Computed values

(10-10)-oriented rhombohedral Co3Zn surface (R-3m), slab thickness = 5.8 Å by HSE06 → electron work function 4.15 eV
(100)-oriented tetragonal ordered Mg0.2Hg0.4Zn0.4Se surface (I-4m2), slab thickness = 4.2 Å by HSE06 → theoretical direct gap E_g,dir 2.525 eV
(110)-oriented tetragonal RuPt5 surface (P4/mmm), slab thickness = 5.8 Å by r²SCAN → E_surf 2.26 J m⁻²
RuCuAl3 (I4mm) by PET-OMat-S (machine-learned potential) → mean atomic volume 13.8 Å³/atom
(11-20)-oriented rhombohedral Ge4C surface (R-3m), slab thickness = 7.4 Å by vdW-DF2 → average DOS within approximately ±0.2 eV of the Fermi level 0.366 states/eV per atom
triclinic Cs2CaCd2Te4 (P-1), barium replacing cesium, 1/8 substitution by HSE06 → theoretical widest gap in the density of states around E_F 2.067 eV, theoretical E_gap (HOMO-LUMO) 0.000 eV
orthorhombic ordered Cd0.25Zn0.75O (Pmn21), copper replacing cadmium, 1/4 substitution by r2SCAN+D3(BJ)-ATM → net μ_spin per cell 1 μ_B, maximum spin magnetic moment on a single atom 0.661 μ_B
tetragonal Y4FeZn3 (P4/mmm), magnesium replacing zinc (14-fold site), 1/12 substitution by r²SCAN (remark: doubtful) → average DOS within approximately ±0.4 eV of the Fermi level 0.830 states/eV per atom, net μ_spin per cell 6.571 μ_B, maximum spin magnetic moment on a single atom 3.013 μ_B
(110)-oriented tetragonal MgAgSn surface (I4/mmm), slab thickness = 4.5 Å by HSE06 → theoretical E_gap 0.00 eV
cubic Rb2LiInF6 (Fm-3m), calcium replacing rubidium, 1/8 substitution by r2SCAN+D3(BJ) → energy of substitution 0.15 eV
tetragonal MgRh4Zn2Ge (P4/mmm), gold replacing zinc (site 2 of 2), 1/8 substitution by r²SCAN → unit-cell parameter a 4.246 Å, c-axis lattice parameter 6.131 Å, mean dopant–neighbour distance over the 8 closest atoms 2.731 Å, volume change per atom 1.474 %
hexagonal lanthanum fluorosulfide (LaSF) (P-6m2), (11-20) face, slab thickness = 4.1 Å by r²SCAN → E_vac − E_CBM 4.83 eV
(100)-oriented monoclinic LaTl5S4 surface (C2/m), slab thickness = 16.6 Å by r²SCAN → valence band maximum below the vacuum level 4.94 eV
wolframite-type MgMoO4 (P2/c), Te substituting for Mo, 1 in 4 by HSE06 → unit-cell parameter a 4.690 Å, b-axis length 5.668 Å, c-axis lattice parameter 4.916 Å, mean dopant–neighbour distance over the 4 closest atoms 1.889 Å, volume change per atom 0.357 %
LaOAt, neutral O vacancy in a sheet, 24-atom cell, from the pure elements by HSE06 (remark: doubtful: it includes the strain energy of another functional's geometry) → E_form 6.63 eV
trigonal Zr3SSe4Te (P3m1), neutral tellurium antisite on the selenium site (site 3 of 4), vs. pure elements, 36 atoms/cell by rev-vdW-DF2 (remark: doubtful: it includes the strain energy of another functional's geometry) → E_form 0.58 eV
monoclinic Sn2PtS6 (C2/m) by r2SCAN+D3(BJ) → unit-cell parameter a 13.12 Å, b-axis length 3.623 Å, c-axis lattice parameter 8.419 Å, density 5.338 g/cm3, avg. NN distance r_NN 2.463 Å, β (conventional cell) 103.7 degrees
rhombohedral Y2CBr2 (R-3m), germanium replacing carbon, 1/7 substitution by rVV10 → energy of substitution 0.28 eV
(010)-oriented monoclinic V4Rh surface (C2/m), slab thickness = 8.3 Å by r²SCAN → E_surf 2.82 J m⁻²
Heusler HfPd2Al by PET-OMAD-S (machine-learned potential) → heat of formation -0.83 eV per atom
monoclinic In5GaN6 (P2), zinc replacing indium (site 2 of 3), 1/10 substitution by MACE-MPA-0+D3(BJ) (machine-learned potential) → energy of substitution 0.44 eV
NbMo4Cr (P4/mmm) by TM → average DOS within approximately ±0.2 eV of the Fermi level 0.647 states/eV per atom
monoclinic ordered Mg0.2Cd0.8Se0.4Te0.6 (Cm) by PBEsol → direction-averaged hole mass m_h (harmonic mean) 0.198 m_e, arithmetic mean of the Voigt and Reuss shear moduli 14.08 GPa, modulus of elasticity (Hill average) 38.17 GPa, ν (Hill average) 0.355, isotropic aggregate V_P 3.415 km s⁻¹
hexagonal Ti7BiGa4N4 (P-6m2), middle pair by OFR2 → average DOS within approximately ±0.4 eV of the Fermi level 0.509 states/eV per atom
monoclinic ordered Zr0.5Ti0.5SeTe (P2/m), free-standing 2D crystal, thickness 1 layer by rVV10 → cleavage energy E_cl 0.42 J m⁻²
(100)-oriented tetragonal ScNb2Si2 surface (P4/mbm), slab thickness = 13.7 Å by PBEsol → average DOS within approximately ±0.2 eV of the Fermi level 0.747 states/eV per atom
(001)-oriented orthorhombic CrIr2 surface (Cmcm), slab thickness = 8.5 Å by PET-OMat-S (machine-learned potential) → E_surf 2.44 J m⁻²
monoclinic Bi8Se3 (C2/m), chlorine replacing selenium (6-fold site), 1/9 substitution by rVV10 (remark: doubtful) → energy of substitution -0.52 eV
Zr6AlTe2 (P31m), Br substituting for Te, 1 in 6 by LDA → average DOS within approximately ±0.4 eV of the Fermi level 0.818 states/eV per atom
tetragonal Ba3Tm2O5Cl2 (I4/mmm) by r2SCANh (remark: doubtful) → theoretical widest gap in the density of states around E_F 4.182 eV
monoclinic Rb4SbAsSn2H2 (Pm) by PET-OMat-S (machine-learned potential) → heat of formation -0.32 eV per atom
cubic La4Sn3 (I-43d) by HISS (remark: doubtful: the average over energy may be far from the value at the Fermi level itself, and can even change the other way) → average DOS within approximately ±0.4 eV of the Fermi level 0.376 states/eV per atom